DFT results

- Sc₃RuSi₃(001) slab (Pnma), top layer Si, then Sc: r2SCAN work function 3.5 eV
- BaBiO(BO₃) (Pnma), neutral barium vacancy (VBa), Ba-rich regime: r2SCAN change in total magnetic moment 0.0 μB
- zinc tungstate(110) slab (P2/c), top layer O, then O, from the bulk band edges: r2SCAN VBM depth below vacuum 8.8 eV
- monoclinic aluminium niobate, titanium substitutional on niobium (TiNb): r²SCAN with HSE06 band edges unpaired-spin count for q = +2 1, unpaired-spin count for q = +1 0.00, unpaired-spin count for q = 0 1, unpaired-spin count for q = -1 0.00
- X1-YSO, iron substitutional on yttrium (FeY), reduced coordinates (0.03, 0.13, 0.23), position 4e: r²SCAN with HSE06 band edges unpaired-spin count for q = -3 2
- BiScS3 (P21/m), Sc on Bi's site, in the growth that favours it most: r²SCAN+rVV10 with HSE06 band edges defect formation energy at the valence band maximum (q = +3) 0.72 eV, defect formation energy at the valence band maximum (q = +2) 0.43 eV, defect formation energy at the valence band maximum (q = 0) 0.21 eV
- beta-Ga2O3 (C2/m), Al on Ga's site next to Ti on Ga's site: HSE06 (remark: shallow levels aren't counted) maximum stable defect charge q 1 e, lowest stable charge state q_min 0 e
- AgIn₂PSe₂ (I4̄m2), selenium vacancy (VSe): HSE06 transition level ε(+2/0) measured from the VBM 0.27 eV, transition level ε(+2/0) measured down from the CBM 0.59 eV